First-principles data

[WC] ordered AlP0.5As0.5 in P-4m2, tetragonal, +1% biaxial strain parallel to (001): conduction-band effective mass = 0.29 m₀
[PBEsol] ordered Mg2Sn0.75Ge0.25 in Pm-3m, cubic: D_calc = 3.525 g/cm^3, avg. NN distance rNN = 2.839 Å, a-axis lattice constant = 6.646 Å, mean nearest-neighbour (NN) distance of germanium for a coordination number of 8 = 2.819 Å, mean nearest-neighbour (NN) distance of tin for a coordination number of 8 = 2.898 Å